Calculated properties

Calculations on AuZn2InSb8 in P21 with HSE06 yield a calculated band gap Eg of 0.54 eV.

Experimentally, MoN (phase not stated) has a band gap of 0 eV (a metal, no gap). With PBEsol, we obtain for δ1-MoN a calculated band gap Eg of 0.00 eV.

With HSE06, we obtain for Al2GeSe in I-42d a calculated band gap Eg of 1.79 eV.

With HSE06, we obtain for Ca2AuP in Fm-3m a calculated band gap Eg of 0.62 eV.

In the lab, BaGeLi2S4 (I-42m) shows a band gap of 3.66 eV (tetragonal). Calculations on BaGeLi2S4 in I-42m with HSE06 yield a calculated band gap Eg of 3.25 eV.

With HSE06, we obtain for AgHCl2 in R3m a calculated band gap Eg of 4.02 eV.

Calculations on VOs3B8 in P63/mmc with r2SCAN yield a calculated band gap Eg of 0.00 eV.

Calculations on LiS2V in P63/mmc with HSE06 yield a calculated band gap Eg of 1.46 eV.

With HSE06, we obtain for AsCs3Te3 in R3m a calculated band gap Eg of 1.52 eV.

Calculations on AgP2 in P21/c with HSE06 yield a calculated band gap Eg of 1.23 eV.

With G0W0 with spin-orbit coupling, we obtain for CdNa4P2 in C2 a calculated band gap Eg of 1.48 eV.

Calculations on Sn8O15F in Pmm2 (no spin) with r2SCAN yield a calculated band gap Eg of 0.00 eV.

Calculations on Bi4Cl7Na3O4 in I4/mmm with HSE06 yield a calculated band gap Eg of 3.21 eV.

In the lab, FeNbO4 (phase not stated) shows an optical gap of 2.05 eV (indirect, photoelectrolysis quantum efficiency). Calculations on FeNbO4 in Pbcn with r²SCAN+U yield a calculated band gap Eg of 2.55 eV.

Calculations on BH4P in Pmmn with r²SCAN+rVV10 yield a calculated band gap Eg of 5.24 eV.

Calculations on CrMnNbO6 in P312 with r2SCAN yield a calculated band gap Eg of 1.17 eV.

With DD-r²SCANH with spin-orbit coupling, we obtain for InAl3N4 in P-43m a calculated band gap Eg of 4.45 eV.

With HSE06, we obtain for CaBeTi2O6 in Pmc21 a calculated band gap Eg of 4.61 eV.

Calculations on Hf3Ni3ScTe8Tl in P3m1 with HSE06 yield a calculated band gap Eg of 0.80 eV.

With G0W0 with spin-orbit coupling, we obtain for Zn5Te4Se in P3m1 a calculated band gap Eg of 1.50 eV.

Calculations on BaBi in P-62m with HSE06 (remark: without spin-orbit coupling) yield a calculated band gap Eg of 0.24 eV.

Calculations on Cu2MgO4 in I41/a with r2SCAN yield a calculated band gap Eg of 0.92 eV.

Calculations on MnSeO4 in Cmcm with HSE06 yield a calculated band gap Eg of 3.83 eV.

Calculations on GaO4V in C2221 with DD-RSH-CAM with spin-orbit coupling yield a calculated band gap Eg of 7.36 eV.